Simulation summary

Formula & System & Functional & Long-time local moment from DMFT [μB] & DMFT instantaneous local magnetic moment [μB] \\
\hline
L21 Ru2CrSi & double counting: fixed, bands: r2scan, kelvin: 600 & r2SCAN+DMFT at 600 K with a fixed double counting, paramagnetic & 2.29 & 2.75 \\